With DFT-r2SCAN, we obtain for CaCo2SiP (I4mm) an unsigned quadrupole coupling constant (QCC) of Co of 27.5 MHz, a highest Co NQR frequency of 5.65 MHz, a Vzz(Si) of 3.63 ×10²¹ V/m², an asymmetry parameter of the electric field gradient at Si of 0.10, a Vzz(P) of 3.84 ×10²¹ V/m² and an asymmetry parameter of the electric field gradient at P of 0.04. Calculations on ordered CaHf0.5Zr0.5P2 (P2/m) with DFT-r2SCAN yield a bandgap calculated with spin–orbit coupling (SOC) of 0.00 eV. Calculations on AgTeO4 (Cccm) with DFT-r2SCAN yield a conduction-band density-of-states effective mass of 4.8 m₀, an effective density of states in the conduction band at 300 K of 2.6e+20 per cm³, a ΔE to next CB (same spin) of 2.13 eV, an effective mass of a hole (m*h) of 2.4 m₀, a mdh* of 3.8 m₀ and a valence band effective density of states Nv at 300 K of 1.9e+20 per cm³. Calculations on TaWSi4 (C2/m) with DFT-r2SCAN yield a C44 of 216 GPa, a C55 of 194 GPa, a C66 of 215 GPa, a C15 of 1.0 GPa, a C25 of -16.7 GPa and a C35 of 53.6 GPa.